DFT results

Formula, Space group, Theory, Remark, ΔHf [eV per atom], lab value
hafnium tungsten titanium silicide HfW₂TiSi₈, Amm2, PW91, -, -0.20, -
lead calcium oxide PbCa₃O₄, C2/m, revTPSS, doubtful: it includes the strain energy of another functional's geometry, -2.50, -
rhodium lead telluride Rh₃Pb₂Te₂, R3̄m, MACE-MPA-0 (machine-learned potential), -, -0.23, -
Ag₃CuNi₂Sn₂ intermetallic, P4̄m2, SevenNet-l3i5 (machine-learned potential), doubtful: it relaxed to a cell whose proportions differ from the given one's by over 8%, -0.01, -
Cd₃Hg₃S₅Te, P3m1, PET-OMat-S (machine-learned potential), -, -0.33, -
strontium calcium zirconium oxide SrCaZr₂O₆, P4/mmm, r²SCAN, -, -3.47, -
zinc lead oxide ZnPbO₂, P4mm, r2SCAN+rVV10, doubtful: it includes the strain energy of another functional's geometry, -1.27, -
hafnium tungsten silicide HfWSi₂, P4/mmm, PBE, -, -0.17, -
vanadium dioxide(R), -, PBE, doubtful: it includes the strain energy of another functional's geometry, -2.44, formation enthalpy = -713 kJ/mol (tetragonal)
Ca₃Sr intermetallic, P6₃/mmc, PBEsol, -, 0.01, -
Zr₂Au₃In₃ intermetallic, Amm2, PBEsol, -, -0.37, -
lanthanum yttrium aluminum oxide La₂YAl₃O₉, P3̄m1, WC, doubtful: it includes the strain energy of another functional's geometry, -3.36, -
CoPtAgAl intermetallic, F4̄3m, r²SCAN, doubtful, -0.24, -
strontium hafnium tin oxide Sr₂HfSnO₆, I4/m, WC, doubtful: it includes the strain energy of another functional's geometry, -2.88, -
Ti₂GaSeS₂, C2, PBE, doubtful: it includes the strain energy of another functional's geometry, -0.78, -
MgCuPCl, I4̄m2, PET-MAD-S 1.6 (machine-learned potential), -, -0.59, -
TiWAgCu₂ intermetallic, I4mm, MACE-MPA-0 (machine-learned potential), -, 0.22, -
AuAgIn, P63/mmc, revPBE, doubtful: it includes the strain energy of another functional's geometry, 0.02, -
tungsten titanium ruthenium oxide W₂TiRuO₈, Cm, r²SCAN, -, -2.12, -
Sr2HfNbO6, P4/mmm, r²SCAN, -, -3.33, -
YScGaN3, P3m1, AM05, -, -1.43, -
Mo₂SSeTe₂, Cm, LDA, doubtful: it includes the strain energy of another functional's geometry, -0.52, -
HgCd₃S₂Te₂, P3m1, PBEsol, -, -0.35, -
Mg₂SSe, P3m1, PET-MAD-S 1.6 (machine-learned potential), -, -1.57, -
cadmium zinc oxide CdZnO₂, P3m1, SevenNet-l3i5 (machine-learned potential), -, -1.18, -
Zr2CN, Fmmm, PET-OMat-S (machine-learned potential), -, -1.42, -
strontium tin titanium oxide Sr₂SnTiO₆, P4/mmm, LDA, -, -3.09, -
calcium titanium tin oxide Ca₂TiSnO₆, Pmm2, PBE, -, -2.60, -
MgSnCSe, R3m, PBEsol, -, 0.40, -
YFe₅ intermetallic, P6/mmm, rev-vdW-DF2, doubtful: it includes the strain energy of another functional's geometry, -0.07, -
HfGeO4, R-3m, SevenNet-l3i5 (machine-learned potential), -, -2.20, -
Mn2Ni4HgSi, R-3m, SevenNet-l3i5 (machine-learned potential), -, -0.16, -